Calculated properties

ZnCdHgO3 (C2/m) by HSE06 (remark: doubtful) -> hole conductivity effective mass (directional harmonic mean) 0.982 m0
cubic Laves phase NbCr2, substitutional Ta on the Cr site, site fraction 1/16 by HSE06 (remark: doubtful: it includes the strain energy of another functional's geometry) -> ΔE_sub -0.9 eV
Cs2ScCl5 (P4/mmm) by PBEsol -> computed maximum gap around the Fermi energy 3.494 eV, computed electronic gap between occupied and empty levels 3.494 eV
NbPtB (Cmcm) by HSE06 -> mean density of states in a window of roughly ±0.4 eV centred on E_F 0.294 states/eV per atom
Ni8In2P (P4/mmm), substitutional Sb on the P site, site fraction 1/4 by BEEF-vdW -> mean density of states in a window of roughly ±0.4 eV centred on E_F 0.857 states/eV per atom
Hf3VC2As2 (P3m1), neutral As monovacancy (next to 6 Hf), supercell of 32 atoms by PBEsol -> mean density of states in a window of roughly ±0.4 eV centred on E_F 0.413 states/eV per atom
LaAg3In2 (P63/mmc), neutral In-on-Ag antisite defect (11-fold site), 36-site supercell, all Δμ = 0 relative to the elemental phases by PBEsol -> defect formation enthalpy ΔH_f 0.2 eV
Ca2Pd4InSn (P-3m1), (10-10) surface, 7.9 Å film by r2SCAN -> surface energy 1.2 J/m²
HfZr2 (P6/mmm), (10-11) surface, 10.0 Å film by MGGAC -> mean density of states in a window of roughly ±0.2 eV centred on E_F 1.204 states/eV per atom
Fr2NaTlCl6 (Fm-3m), substitutional Br on the Cl site, Br doping level: 16.7% by HSE06 -> computed maximum gap around the Fermi energy 2.781 eV, computed electronic gap between occupied and empty levels 2.781 eV
ZrGe (C2/c) by mBEEF -> mean density of states in a window of roughly ±0.4 eV centred on E_F 0.369 states/eV per atom
Hf2Ti2VSe10 (C2/m) by HSEsol -> largest atomic spin magnetic moment 1.722 Bohr magnetons
Hf3Ti4C2N5 (R3m), O substituting for N (site 2 of 5), 20% O by LDA (remark: doubtful: the average over energy may be far from the value at the Fermi level itself, and can even change the other way) -> mean density of states in a window of roughly ±0.4 eV centred on E_F 0.366 states/eV per atom
FrYO2 (P63/mmc), neutral Fr monovacancy, supercell of 32 atoms by r2SCAN -> net spin magnetization integrated over the cell 0.941 Bohr magnetons, largest atomic spin magnetic moment 0.077 Bohr magnetons
HfZrO4 (Pmn21) by MACE-MPA-0 (machine-learned potential) -> mixing energy relative to HfO2 and ZrO2 in the Pnma structure -0.590 meV per atom
PdAu2Sn6, (100) film, ≈10-Å-thick layer with the outermost Sn substituted by Ge, indices in the ordered crystal's lattice basis by PBEsol (remark: doubtful) -> mean density of states in a window of roughly ±0.2 eV centred on E_F 0.566 states/eV per atom
Nb3PdS6(11-20) slab (R-3), film thickness 8.7 Å by r2SCAN -> mean NN distance 2.390 Å, slab thickness d between the centres of the outermost atoms 8.428 Å, closest atom–atom distance 2.310 Å
ordered In0.6Ga0.4As0.8Sb0.2(11-20) slab (R3m), film thickness 6.4 Å by LDA -> CBM depth below vacuum 4.7 eV
TiNiGe(010) slab (Pnma), film thickness 5.6 Å by PBEsol -> computed E_gap 0.0 eV
MgSc2Pt2 (P4/mbm), (100) surface, 7.5 Å film by PET-OMAD-S (machine-learned potential) -> surface energy 1.5 J/m²
TaV2Mn3 (P4/mmm), neutral vanadium-on-Mn antisite defect (next to 6 Mn and 8 V), supercell of 24 atoms by r²SCAN+rVV10 -> mean density of states in a window of roughly ±0.4 eV centred on E_F 0.496 states/eV per atom
Pd4Au3Al(100) slab (I4/mmm), film thickness 8.2 Å by r2SCAN (remark: doubtful) -> mean density of states in a window of roughly ±0.2 eV centred on E_F 0.240 states/eV per atom
Ti2SnS6 (P-31m), substitutional Bi on the Ti site, site fraction 1/6 by rev-vdW-DF2 -> ΔE_sub 3.9 eV
CrMoCN(11-20) slab (P3m1), film thickness 5.6 Å by r2SCAN -> surface energy 2.9 J/m²
ordered RbCl0.2I0.8(001) slab (Immm), film thickness 12.7 Å by WC (remark: doubtful: it includes the strain energy of another functional's geometry) -> surface energy 0.2 J/m²
ordered Hf0.5Ti0.5NiSi(11-20) slab (R3m), film thickness 9.9 Å by HSE06 (remark: doubtful: it includes the strain energy of another functional's geometry) -> surface energy 2.6 J/m²
Hf4Zr8Nb4CN15 (Cm) by r²SCAN+D3(BJ)-ATM -> mean density of states in a window of roughly ±0.4 eV centred on E_F 0.352 states/eV per atom
Ni5Al(10-10) slab (P-62m), film thickness 11.2 Å by PBEsol -> work function Φ 4.7 eV
SrPb2Te3 (P-3m1), neutral Te monovacancy (next to 3 Pb and 3 Sr), 24-site supercell, all Δμ = 0 relative to the elemental phases by PBEsol -> defect formation enthalpy ΔH_f 2.8 eV
ordered Sb2AsTe1.5S0.5 (Cm) by r²SCAN+D3(BJ) -> average volume per atom 29 Å^3/atom
Ca2RhPt3Sn4 (P-4m2) by r2SCAN -> unit-cell parameter a 4.429 Å, c lattice constant 11.14 Å
ordered Ta0.5Nb0.5Pt2Al5 (Cmmm) by r²SCAN+rVV10+SOC -> mean density of states in a window of roughly ±0.4 eV centred on E_F 0.374 states/eV per atom